formula  symmetry  case  theory  remark  result
MgSc2Ir  P4/mmm  (110) face, 8.8 Å thick film  hybrid DFT (HSE06)  -  work function 3.7 eV
NbPdSi  P-62m  (10-10) face, 3.7 Å thick film  r2SCAN+rVV10  -  surface energy 2.4 J/m²
CaLaN4  C2  point defect N_i^0, 24-atom host supercell  r2SCAN+SOC  -  density of states within about 0.4 eV of the Fermi level 0.435 states/eV per atom
hcp Co  P63/mmc  Sb substituting for Co, 1 in 36  DFT (PBEsol)  doubtful  net spin moment of the cell 53.8 μB
Ti4Ru8Sn3Ge  Pm-3m  -  PET-MAD-S 1.6 (machine-learned potential)  -  volume 15 Å³ per atom
Sr2VN3  C2/c  -  r2SCAN+rVV10  -  volume 16 Å³ per atom
UAu2Al  Pnma  point defect Zr_U, 1/8 substitution  DFT (PBEsol)  not the ground state  density of states within about 0.4 eV of the Fermi level 1.657 states/eV per atom; spin polarisation near the Fermi level 70.05 %; net spin moment of the cell 16.21 μB; largest spin moment on one atom 2.084 μB
RbLiTe  P4/nmm  point defect Cs_Rb, 1/16 substitution  hybrid DFT (HSE06)  -  substitution energy 0.0 eV
CaIr2GaSi  P4/nmm  (100) face, 6.2 Å thick film  PET-MAD-S 1.6 (machine-learned potential)  -  surface energy 1.5 J/m²
VMo  Pm-3m  (110) face, 6.4 Å thick film  DFT (r2SCAN)  -  mean distance to the nearest neighbour 2.609 Å; distance between the film's outermost nuclei 4.310 Å; shortest distance between two atoms 2.576 Å
BaZnIn6  P4/mmm  point defect V_In^0 (next to 3 In and 2 Zn), 32-atom host supercell  AM05  -  density of states within about 0.4 eV of the Fermi level 0.325 states/eV per atom
Ga4Al3AsSb6  P1  point defect V_Ga^0 (site 3 of 4), 42-atom host supercell  AM05  doubtful: the moment doesn't fit the electron count, so bands are partly filled on this k-mesh  net spin moment of the cell 1.119 μB; largest spin moment on one atom 0.194 μB
Y3Ir2Ga9  C2/m  neutral Ir vacancy, 28-atom cell  DFT (r2SCAN)  -  density of states within about 0.4 eV of the Fermi level 0.252 states/eV per atom
SrPtZn  P4/nmm  point defect V_Pt^0, 24-atom supercell, referenced to the pure elements  MACE-MPA-0 (machine-learned potential)  -  formation energy 2.1 eV
CeRuSiH  P4/nmm  (101) face, 10.7 Å thick film  DFT (PBEsol)  -  distance between the film's outermost nuclei 9.314 Å; shortest distance between two atoms 2.181 Å
Zn6SnO8  Fm-3m  -  DFT (PBEsol)  -  volume 11 Å³ per atom